Calculated properties

* LuScIn$_{4}$S$_{8}$ [C2/m], under biaxial strain of -1% in the (010) plane: HISS density of states within about 0.4 eV of the Fermi energy 0.321 states/eV per atom, energy relative to the unstrained structure 1.084 meV atom⁻¹, mean biaxial stress (tension positive) -0.794 GPa
* CoGe2 [Cmce]: MN12-SX density of states within about 0.4 eV of the Fermi energy 0.287 states/eV per atom
* LiRh$_{2}$Si [Immm]: PBEsol density of states within about 0.4 eV of the Fermi energy 0.257 states/eV per atom, highest zone-center phonon frequency of the computed cell 504.0 cm^-1
* Hf$_{2}$TaNbS$_{4}$Se$_{4}$ [C2/m]: r2SCAN+D3(BJ) density of states within about 0.4 eV of the Fermi energy 0.401 states/eV per atom
* Ta$_{3}$AlC$_{2}$ [P6$_{3}$/mmc], under uniaxial strain of +1.5% in the [0001] direction: MS-PBEl density of states within about 0.4 eV of the Fermi energy 0.176 states/eV per atom, energy relative to the unstrained structure 2.869 meV atom⁻¹, applied uniaxial stress (σ > 0 for tension) 4.777 GPa
* Co$_{2}$CuAl [Fmmm]: HISS (remark: doubtful: the cell isn't fully relaxed) density of states within about 0.4 eV of the Fermi energy 0.284 states/eV per atom, spin polarisation in the vicinity of the Fermi level -10.68 %, maximum spin magnetic moment on a single atom 1.875 μ_B
* Sn$_{2}$Se$_{3}$ [C2/m]: LDA density of states within about 0.4 eV of the Fermi energy 0.397 states/eV per atom
* La$_{3}$Y$_{2}$Si$_{2}$O$_{12}$ [C2/m]: HSEsol density of states within about 0.4 eV of the Fermi energy 0.327 states/eV per atom